First-principles data

rutile-type zirconia (space group #136) | a calculation of effective masses (r²SCAN on HSE06's structure, without spin-orbit coupling) | VB1–VB2 splitting at the VBM: 0.55 eV
Ga2AlN3 (space group Cmc21) | a calculation of effective masses (r²SCAN on HSE06's structure, without spin-orbit coupling) | VB1–VB2 splitting at the VBM: 0.02 eV
orthorhombic InAl2N3 (space group #36) | a calculation of effective masses (r²SCAN on HSE06's structure, without spin-orbit coupling) | VB1–VB2 splitting at the VBM: 0.07 eV
monoclinic Sr3MoO6 (space group #14) | a calculation of effective masses (r²SCAN on HSE06's structure, without spin-orbit coupling) | VB1–VB2 splitting at the VBM: 0.00 eV